DFT results

At the DFT-r2SCAN level, Mg5Au3 (P63/mcm) shows a mean Mg Bader volume of 6.8 Å3 and a mean Au Bader volume of 39.8 Å3.
At the r²SCAN+rVV10 level, NTe₂O₇ (Pnma, orthorhombic) shows a mean N Bader volume of 5.2 Å3, a mean Te Bader volume of 17.1 Å3 and a mean O Bader volume of 15.0 Å3.
At the DFT-r2SCAN level, intermetallic MoNi₈Ir₂ (P1̄, triclinic) shows a mean Mo Bader volume of 12.4 Å3, a mean Ni Bader volume of 10.6 Å3 and a mean Ir Bader volume of 15.9 Å3.
At the r²SCAN+U level, K₃Fe(PO₄)₂ (P3̄m1, trigonal) shows a mean K Bader volume of 18.1 Å3, a mean Fe Bader volume of 7.5 Å3, a mean P Bader volume of 2.7 Å3 and a mean O Bader volume of 15.2 Å3.
At the DFT-r2SCAN level, Hf4MoIr3 (I4/mmm) shows a mean Hf Bader volume of 12.7 Å3, a mean Mo Bader volume of 19.3 Å3 and a mean Ir Bader volume of 23.1 Å3.
According to DFT-r2SCAN, LaScSi3 (Cmcm) has a mean La Bader volume of 21.5 Å3, a mean Sc Bader volume of 12.6 Å3 and a mean Si Bader volume of 22.4 Å3.
According to r²SCAN+rVV10, Ho2CdS4 (Fd-3m) has a mean Ho Bader volume of 15.0 Å3, a mean Cd Bader volume of 21.0 Å3 and a mean S Bader volume of 30.5 Å3.
At the DFT-r2SCAN level, the sodium copper titanium selenide Na₂Cu₂TiSe₄ (C2/m, monoclinic) shows a mean Na Bader volume of 9.7 Å3, a mean Cu Bader volume of 13.2 Å3, a mean Ti Bader volume of 10.2 Å3 and a mean Se Bader volume of 30.9 Å3.
At the DFT-r2SCAN level, intermetallic Y₂Cu₇Ga₃ (P2/m, monoclinic) shows a mean Y Bader volume of 15.4 Å3, a mean Cu Bader volume of 14.5 Å3 and a mean Ga Bader volume of 16.8 Å3.
At the DFT-r2SCAN level, intermetallic Pd₃PtCu₃ (R3̄, rhombohedral) shows a mean Pd Bader volume of 14.9 Å3, a mean Pt Bader volume of 17.3 Å3 and a mean Cu Bader volume of 11.0 Å3.
At the DFT-r2SCAN level, K2PdHgH6 (Fm-3m) shows a mean K Bader volume of 20.8 Å3, a mean Pd Bader volume of 19.1 Å3, a mean Hg Bader volume of 32.9 Å3 and a mean H Bader volume of 8.6 Å3.
According to r²SCAN+U, InCrO3 (Pnma) has a mean In Bader volume of 11.4 Å3, a mean Cr Bader volume of 7.5 Å3 and a mean O Bader volume of 11.2 Å3.